Computed values

| crystal | system | theory | metastable double donor level (2+/+) above Ev [eV] | metastable double donor level (2+/+) below Ec [eV] | metastable donor level (+/0) above Ev [eV] | metastable donor level (+/0) below Ec [eV] | metastable acceptor level (0/-) above Ev [eV] | metastable acceptor level (0/-) below Ec [eV] |
|---|---|---|---|---|---|---|---|---|
| monoclinic HfO2 | substitutional carbon on the oxygen site neighboring substitutional niobium on the hafnium site (CO–NbHf) | HSE06 | 2.74 | 2.94 | 2.75 | 2.94 | 2.47 | 3.22 |